Computed values

We ran r²SCAN ΔSCF on r²SCAN+rVV10 geometries on a C atom (bonded to O and 2 C) of intact adsorbed acetylacetone (enol) on (0001)-oriented wurtzite-phase ZnO, surface-hydroxylated to 5.6 bridging OH groups/nm² (surface concentration Γ = 0.92 nm⁻²) (remark: the slab has an unscreened polarization field; the slab's own field lowers the top's lines by roughly 0.2 eV against the substrate's; at best metastable, as a reacted form is lower; a bond of the surface opens; less sure, as electrons probably drifted into a level that the hole pulls down) and found that its core-level C 1s binding energy (from the vacuum level of the adsorbate-free surface, calibrated to one measured line) is 289.87 eV.
We ran r²SCAN ΔSCF on r²SCAN+rVV10 geometries on a C atom (in C4H10AlO; bonded to 3 H and Al) of the adsorbed product of the step Si-H* + AlMe2(OiPr) → Si-AlMe(OiPr)* + CH4 on Si0.5Ge0.5(100)-(2×1), with one H on each dimer atom (coverage 0.82 per nm²) (remark: its lab check passed, but had no case like this; one random arrangement of the alloy; the product may have lower forms) and found that its core-level C 1s binding energy (from the vacuum level of the adsorbate-free surface, calibrated to one measured line) is 288.31 eV.